{"formula": "Co at the Σ9 (114)[1-10] symmetric tilt grain boundary in fcc Cu", "case": "most stable site, one solute atom per 1.08 nm²", "xc": "DFT-r2SCAN", "minimum Co-Cu distance from the solute [Å]": 2.53, "Q_Bader(Co solute) [e]": 0.24, "Hirshfeld spin moment of the Co solute [Bohr magnetons]": 1.90, "V_Vor(Co solute) [Å³]": 12.6}
{"formula": "cobalt at the coincidence interface joining Cu(111) to bcc Ta(110)", "case": "preferred site, one solute per 0.78 nm², interface cell of 14:10 surface cells, relative rotation 10.2°, strain applied to Ta 3.1% and -2.7%", "xc": "DFT-r2SCAN", "remark": "an idealized interface, with no sites tried inside the Ta", "minimum Co-Cu distance from the solute [Å]": 2.41, "minimum Co-Ta distance from the solute [Å]": 2.56, "Q_Bader(Co solute) [e]": -0.14, "Hirshfeld spin moment of the Co solute [Bohr magnetons]": 1.64, "V_Vor(Co solute) [Å³]": 12.7}
{"formula": "cobalt at the coincidence-lattice interface of copper (111) with the tantalum-terminated (0001) face of WC-type TaN", "case": "most favorable segregation site, 1 solute per 0.66 nm², supercell with 4:3 surface cells, rotation angle 30°, in-plane strains in TaN of -0.6% and -0.6%", "xc": "DFT-r2SCAN", "remark": "an idealized interface, with no sites tried inside the TaN", "minimum Co-Cu distance from the solute [Å]": 2.35, "minimum Co-Ta distance from the solute [Å]": 2.46, "Q_Bader(Co solute) [e]": -0.12, "Hirshfeld spin moment of the Co solute [Bohr magnetons]": 1.61, "V_Vor(Co solute) [Å³]": 12.6}